DFT-PBEsol run on HfZr (space group P-6m2), (11-20) surface, 8.0 Å film (remark: doubtful: it includes the strain energy of another functional's geometry) finished: specific surface energy = 1.93 J m-2
AM05 run on TiAl intermetallic (space group Pmmm), (110) slab, film 4.7 angstroms in thickness (remark: doubtful: it includes the strain energy of another functional's geometry) finished: specific surface energy = 1.67 J m-2
SevenNet-0 (machine-learned potential) run on (11-20) Si2CGe surface (space group P3m1), film 5.1 angstroms in thickness finished: specific surface energy = 0.64 J m-2
DFT-PBEsol run on PdNiSi2 (space group Pmc21), (010) surface, 11.7 Å film finished: specific surface energy = 2.04 J m-2
DFT-PBE run on (11-20) Al2NP surface (space group R3m), film 7.0 angstroms in thickness finished: specific surface energy = 0.47 J m-2
PBE+D4 run on BaCa2S3 (barium calcium sulfide) (space group P-3m1), (11-20) slab, film 4.1 angstroms in thickness (remark: doubtful: it includes the strain energy of another functional's geometry) finished: specific surface energy = 0.70 J m-2
PW91 run on IrPd3 intermetallic (space group P21/m), (010) slab, film 3.9 angstroms in thickness (remark: doubtful: it includes the strain energy of another functional's geometry) finished: specific surface energy = 1.70 J m-2
PBEsol+D3 run on (110) Sn2F3I surface (space group Cmcm), film 8.1 angstroms in thickness finished: specific surface energy = 0.33 J m-2
PET-OMat-S (machine-learned potential) run on RuCo6 (space group C2/m), (001) surface, 16.4 Å film finished: specific surface energy = 2.73 J m-2
DFT-PBE run on sudburyite (PdSb), (10-10) slab, film 7.0 angstroms in thickness finished: specific surface energy = 0.72 J m-2
DFT-PBEsol run on LaNiBN (space group P4/nmm), (100) surface, 3.8 Å film (remark: doubtful: it includes the strain energy of another functional's geometry) finished: specific surface energy = 1.81 J m-2
DFT-PBE run on YScN2 (yttrium scandium nitride) (space group P4/mmm), (110) slab, film 9.4 angstroms in thickness (remark: doubtful: it includes the strain energy of another functional's geometry) finished: specific surface energy = 0.86 J m-2
DFT-PBEsol run on Ga2AlP2As (space group P3m1), (11-20) surface, 7.8 Å film finished: specific surface energy = 0.83 J m-2
r²SCAN+rVV10 run on CoNi intermetallic (space group R-3m), (11-20) slab, film 4.9 angstroms in thickness (remark: doubtful: it includes the strain energy of another functional's geometry) finished: specific surface energy = 2.81 J m-2
PET-OMAD-S (machine-learned potential) run on ScAlN2 (scandium aluminum nitride) (space group C2/m), (010) slab, film 6.0 angstroms in thickness finished: specific surface energy = 2.67 J m-2
rev-vdW-DF2 run on SnPbGe2 (tin lead germanide) (space group Pmn21), (100) slab, film 8.8 angstroms in thickness (remark: doubtful: it includes the strain energy of another functional's geometry) finished: specific surface energy = 0.68 J m-2
DFT-PBEsol run on (0001) hexagonal NbSi2 surface, film 4.4 angstroms in thickness finished: specific surface energy = 2.36 J m-2
DFT-PBEsol run on (11-20) Ga2CO surface (space group R3m), film 8.2 angstroms in thickness finished: specific surface energy = 1.28 J m-2
RPBE run on (110) chalcopyrite CuGaSe2 surface, film 6.0 angstroms in thickness (remark: doubtful: it includes the strain energy of another functional's geometry) finished: specific surface energy = 0.23 J m-2
DFT-PBEsol run on (10-10) wurtzite CdSe surface (space group P63mc), film 3.7 angstroms in thickness finished: specific surface energy = 0.27 J m-2
DFT (LDA) run on TiNbO4 (space group Cmmm), (100) surface, 9.9 Å film (remark: doubtful: it includes the strain energy of another functional's geometry) finished: specific surface energy = 1.26 J m-2
DFT-PBEsol run on GaInO3 (gallium indium oxide) (space group R3c), (11-20) slab, film 5.3 angstroms in thickness finished: specific surface energy = 1.22 J m-2
DFT (r2SCAN) run on MgCdS2 (space group R3m), (11-20) surface, 8.1 Å film finished: specific surface energy = 0.55 J m-2
DFT-PBE run on NiW intermetallic (space group P4/mmm), (110) slab, film 5.6 angstroms in thickness (remark: doubtful: it includes the strain energy of another functional's geometry) finished: specific surface energy = 2.94 J m-2